Computed values

* Cl-terminated Si(001)-2×1 (except at the reaction site), reaction Si3H8(g) → Si2H5* + SiH3* (dissociative adsorption) at the two atoms of one dimer (bare Si and bare Si), 2.36 nm² cell: RPBE//r2SCAN+rVV10 (remark: not checked against measurements) ΔE_ads of the pre-reaction complex (negative when bound) 0.35 eV, ΔE_rxn (separated reactants → product) -1.32 eV